DFT results

rhombohedral CaCu3SiGe3O12 [R-3] by MACE-MPA-0 (machine-learned potential) => transverse sound velocity vt of the polycrystalline aggregate 4.484 km/s, Debye temperature ΘD from the average sound velocity 698.2 K
monoclinic KMgSbBr4Cl2 [C2] by PET-OMat-S (machine-learned potential) => transverse sound velocity vt of the polycrystalline aggregate 1.316 km/s, Debye temperature ΘD from the average sound velocity 134.9 K
CuAg5As2S8 [C2] by PET-MAD-S 1.6 (machine-learned potential) => transverse sound velocity vt of the polycrystalline aggregate 1.652 km/s, Debye temperature ΘD from the average sound velocity 198.9 K
hexagonal MnRhAs [P6_3mc] by DFT-PBEsol => transverse sound velocity vt of the polycrystalline aggregate 1.992 km/s, Debye temperature ΘD from the average sound velocity 273.6 K
monoclinic Zn3SiGe2P6 [C2] by hybrid DFT (HSE06) => transverse sound velocity vt of the polycrystalline aggregate 3.752 km/s, Debye temperature ΘD from the average sound velocity 458.4 K
rhombohedral ScMn3Ni6Cu6 [R3] by PET-OMat-S (machine-learned potential) => transverse sound velocity vt of the polycrystalline aggregate 2.148 km/s, Debye temperature ΘD from the average sound velocity 310.8 K
monoclinic InGaNAs [Cm] by DFT-PBEsol => transverse sound velocity vt of the polycrystalline aggregate 2.234 km/s, Debye temperature ΘD from the average sound velocity 281.7 K
monoclinic ordered LiBa0.5Sr0.25Ca0.25Bi [C2/m] by LC-ωPBE => transverse sound velocity vt of the polycrystalline aggregate 2.120 km/s, Debye temperature ΘD from the average sound velocity 225.3 K
trigonal Mn2Rh3Sb [P-3m1] by DFT (r2SCAN) => transverse sound velocity vt of the polycrystalline aggregate 2.805 km/s, Debye temperature ΘD from the average sound velocity 379.0 K
K2PtTeSe [C2/m] by PET-OMAD-S (machine-learned potential) => transverse sound velocity vt of the polycrystalline aggregate 1.492 km/s, Debye temperature ΘD from the average sound velocity 161.0 K
Ni7PtAl4 [Pm] by EAM (force field) => transverse sound velocity vt of the polycrystalline aggregate 2.024 km/s, Debye temperature ΘD from the average sound velocity 289.6 K
orthorhombic Pd2Cu7AlSn2 [Imm2] by PET-OMat-S (machine-learned potential) => transverse sound velocity vt of the polycrystalline aggregate 1.835 km/s, Debye temperature ΘD from the average sound velocity 254.2 K